rev-vdW-DF2//r²SCAN+rVV10 gives initially bare Pd(111), after adsorbing 7.6 Cl per nm² (0.79 nm² cell) (remark: its electronic state is in doubt; r2SCAN+rVV10 missed its lab check on level shifts; r2SCAN+rVV10's magnetism here may be an artefact) a work function (WF) of 6.22 eV and a change in work function from the unmodified surface of 0.72 eV.
HSE06 hybrid DFT gives interstitial H (charge 0; as H on metal; nearest metals Zn at 1.7 Å, Zn at 1.7 Å, Zn at 2.5 Å, Zn at 2.9 Å and Zn at 3.0 Å) in amorphous In-Zn-O with In:Zn = 1:5 (remark: not checked against measurements; a learned potential made the glass; the structure isn't a minimum in HSE06) a negative-U indicator E(q) − [E(q+1) + E(q−1)]/2, positive if this form is never stable, counting only the hydride at -1 of 2.17 eV.
rev-vdW-DF2 predicts that the band of the C-H stretch of CH bonded to two C and O (one mode per cell) at the reacting site after the step O-AlMe(OiPr)* + H2O → O-Al(OH)(OiPr)* + CH4 (earlier: AlMe2(OiPr) monomer binds at O-H and loses Me as CH4) on amorphous InGaZnO4 surface with 6.9 OH groups per nm² (lateral cell size 1.2 nm²) (remark: one small patch, and a learned potential made the glass; the product may have lower forms) has a ⟨d⟩ of the stretching bonds of 1.105 Å.
r²SCAN on HSE06 geometries predicts that Au(Mg) in rock salt MgO (charge +2, spin 1/2, about D4h symmetry, nucleus: O with 1 Au at 2.02 Å and 5 Mg at 2.15 to 2.26 Å, 2.02 Å from the atom with the most spin, mean of 4 alike) (remark: in a test radical the isotropic part was over 25% off the all-electron value) has a ¹⁷O Fermi contact term of -10.3 MHz and a ¹⁷O dipolar hyperfine coupling T (A∥ = a_iso + 2T) of -5.06 MHz.